Computed values

## CsO₈P₂Rb₂Sc (P3̄m1)
DFT-r2SCAN results
mean electron effective mass: 1.38 m_e

## IrMgMnZr (F4̄3m)
DFT-PBEsol results
net magnetic moment: 0.8 μB/atom

## kyawthuite (BiO₄Sb) (C2/c)
DFT-HSE06 results
mean distance from the Sb site to its 6 nearest neighbours: 2.000 Å

## V4Nb (R-3m), at 12 GPa
DFT-r2SCAN results
lattice constant a: 4.214 Å
lattice constant c: 13.10 Å
density: 7.334 g/cm³
mean distance to the nearest neighbour: 2.541 Å
mean distance from the Nb site to its 8 nearest neighbours: 2.614 Å

## Hf3Sn2SSe9 (P3m1)
vdW-DF2 results
volume: 29 Å³/atom

## Bi₂Ge₂O₇ (C2/m), external pressure of 12 GPa
DFT-PBEsol results
static dielectric constant: 27

## Au₂SnSr (R3̄m)
SevenNet-0 (machine-learned potential) results
lowest optical phonon at the zone centre (negative if imaginary): 49.43 cm⁻¹

## NbSi₂Ti₂ (P4/mbm), +3% [110] uniaxial strain
DFT-PBEsol results
remark: without LO-TO splitting
highest zone-center phonon frequency: 476 cm-1

## Ba₂F₈Sn (C2/m)
DFT-PBEsol results
elastic Debye temperature: 220.3 K

## Ca₂RhSi (Amm2)
rev-vdW-DF2 results
formation energy: -0.5 eV/atom

## ordered AlP₀.₅Sb₀.₅ (R3̄m)
DFT-PBEsol results
formation energy: -0.2 eV/atom

## MoO₅W (Amm2)
DFT-PBEsol results
elastic Debye temperature: 528.0 K

## Be₃Cd₃S₅Se (P3m1)
DFT-PBEsol results
mean electron effective mass: 0.25 m_e

## AsO₁₀SbTa₂ (P4̄)
SevenNet-0 (machine-learned potential) results
volume: 13 Å³/atom

## K3TlBr4 (Pm-3m)
SCAN results
remark: doubtful: it includes the strain energy of another functional's geometry
energy of mixing from KBr and TlBr in the Fm-3m structure: -2.692 meV/atom

## Cd2Zn3 (P-3m1)
DFT-HSE06 results
volume: 20 Å³/atom